{"compound": "Zr4InC2Se", "space_group": "P-6m2", "system": "neutral Zr vacancy (site 1 of 2), 32-atom cell", "method": "MGGAC", "DOS near EF (about ±0.4 eV) [states/eV per atom]": 0.301}